PBEsol predicts that S_C in UB2C (R-3m, No. 166) (substitution level 1/6) has an a-axis length of 6.562 Å, a length of lattice vector c of 10.66 Å, an average of the 2 shortest interatomic distances from the doping site of 1.827 Å and a ΔV/V (per-atom volumes) of 3.269 %.